DFT results

crystal & case & method & remark & ΔE$_{max}$ of the proposed path vs. adsorbed reactant [eV] & highest energy on the proposed pathway, referenced to products adsorbed on separate slabs [eV] & apparent barrier along the proposed path, referenced to the gas-phase reactant [eV] \\
\hline
the reaction H2* → 2 H* on Ru(10-15) precovered with 11.8 O per nm² & 1.35 nm² cell & r2SCAN+rVV10//rev-vdW-DF2 & the same calculation in rev-vdW-DF2 missed its lab check on clean surfaces' barriers; the search may have missed a lower arrangement of the layer; no saddle, and the path may rise further; the top lies below the separated reactants or products & 0.10 & -0.10 & -0.46 \\